Zn2NiCo2Se5 (P-4m2); r2SCAN; ε_misfit on Fe(001) (best match with symmetry retained): 2.1 %; smallest commensurate supercell area on Fe(001) with at most 2% strain: 140 Å²; lattice mismatch strain with Fe(001) at the best simple match: 2.1 %